First-principles data

When tungsten molybdenum oxide (WMoO$_{6}$) (space group Pmc2$_{1}$) is calculated with rVV10, the electron band mass is 0.87 m₀.